Formula & Symmetry & System & Theory & Result & observed \\
\hline
AgCr3O8 & C2/m & temp. 600 K & r2SCAN+U & phonon thermal conductivity along the a axis 1.5 W/(m K); lattice thermal conductivity along the b axis 2.1 W/(m K); κ_lat (c axis) 0.90 W/(m K) & - \\
CdI2-type silicon(IV) sulfide & - & temp. 600 K & r2SCAN+rVV10 & phonon thermal conductivity along the a axis 16 W/(m K); lattice thermal conductivity along the b axis 16 W/(m K); κ_lat (c axis) 1.5 W/(m K) & - \\
Sr4Al6O12Te sodalite & - & temp. 300 K & r2SCAN & lattice thermal conductivity 1.8 W/(m K); kL (no isotope scattering) 1.8 W/(m K); phonon thermal conductivity κph in grains of size 100 nm 1.6 W/(m K); thermal diffusivity of the lattice 1.1 mm²/s; isochoric heat capacity per unit volume 1.66 MJ/(m³ K); heat-capacity-weighted phonon–phonon linewidth in per cent of frequency 3.9 & - \\
Mg2Si2As3P & C2 & temp. 600 K & r2SCAN & phonon thermal conductivity along the a axis 8.1 W/(m K); lattice thermal conductivity along the b axis 7.6 W/(m K); κ_lat (c axis) 7.9 W/(m K) & - \\
monoclinic ZrO2 & P21/c & at 300 K & r2SCAN & lattice thermal conductivity 10 W/(m K); kL (no isotope scattering) 10 W/(m K); phonon thermal conductivity κph in grains of size 100 nm 7.6 W/(m K); thermal diffusivity of the lattice 3.9 mm²/s; isochoric heat capacity per unit volume 2.65 MJ/(m³ K); heat-capacity-weighted phonon–phonon linewidth in per cent of frequency 1.6 & thermal conductivity = 7.1 W/(m K) (monoclinic, ceramic, 298 K) \\
wolframite-type ScTaO4 & P2/c & at 300 K & r2SCAN & lattice thermal conductivity 9.4 W/(m K); kL (no isotope scattering) 9.5 W/(m K); phonon thermal conductivity κph in grains of size 100 nm 6.1 W/(m K); thermal diffusivity of the lattice 3.6 mm²/s; isochoric heat capacity per unit volume 2.66 MJ/(m³ K); heat-capacity-weighted phonon–phonon linewidth in per cent of frequency 1.6 & - \\
NaCdAlF6 & Pnma & temp. 300 K & r2SCAN & lattice thermal conductivity 2.1 W/(m K); kL (no isotope scattering) 2.1 W/(m K); phonon thermal conductivity κph in grains of size 100 nm 1.7 W/(m K); thermal diffusivity of the lattice 0.75 mm²/s; isochoric heat capacity per unit volume 2.75 MJ/(m³ K); heat-capacity-weighted phonon–phonon linewidth in per cent of frequency 5.1 & - \\
GaCr(BO3)2 & R-3 & temp. 300 K & r2SCAN+U & phonon thermal conductivity along the a axis 25 W/(m K); lattice thermal conductivity along the b axis 25 W/(m K); κ_lat (c axis) 22 W/(m K) & - \\
ZnSnAs2 & P-4m2 & at 600 K & r2SCAN+rVV10 & phonon thermal conductivity along the a axis 9.8 W/(m K); lattice thermal conductivity along the b axis 9.8 W/(m K); κ_lat (c axis) 8.4 W/(m K) & - \\
YPSe2S2 & P-1 & temp. 300 K & r2SCAN+rVV10 & phonon thermal conductivity along the a axis 3.0 W/(m K); lattice thermal conductivity along the b axis 2.5 W/(m K); κ_lat (c axis) 0.92 W/(m K) & - \\
ZnInGaSe3S & P1 & at 300 K & r2SCAN+rVV10 & phonon thermal conductivity along the a axis 5.8 W/(m K); lattice thermal conductivity along the b axis 6.1 W/(m K); κ_lat (c axis) 7.8 W/(m K) & - \\
MgZnNiTi3O9 & P3 & temp. 300 K & r2SCAN+U & lattice thermal conductivity 5.8 W/(m K); kL (no isotope scattering) 5.9 W/(m K); phonon thermal conductivity κph in grains of size 100 nm 4.0 W/(m K); thermal diffusivity of the lattice 1.9 mm²/s; isochoric heat capacity per unit volume 3.03 MJ/(m³ K); heat-capacity-weighted phonon–phonon linewidth in per cent of frequency 2.4 & - \\
AgMg2GaS4 & I-42m & temp. 300 K & r2SCAN & phonon thermal conductivity along the a axis 3.7 W/(m K); lattice thermal conductivity along the b axis 3.7 W/(m K); κ_lat (c axis) 3.1 W/(m K) & - \\
Ca3Cu2O4Cl2 & I4/mmm & temp. 300 K & r2SCAN & phonon thermal conductivity along the a axis 4.9 W/(m K); lattice thermal conductivity along the b axis 4.9 W/(m K); κ_lat (c axis) 1.2 W/(m K) & - \\
orthorhombic magnesium silicon nitride & - & temp. 600 K & r2SCAN & phonon thermal conductivity along the a axis 22 W/(m K); lattice thermal conductivity along the b axis 25 W/(m K); κ_lat (c axis) 25 W/(m K) & - \\
strontium metaniobate & C2/m & temp. 600 K & r2SCAN & phonon thermal conductivity along the a axis 2.7 W/(m K); lattice thermal conductivity along the b axis 4.6 W/(m K); κ_lat (c axis) 2.1 W/(m K) & - \\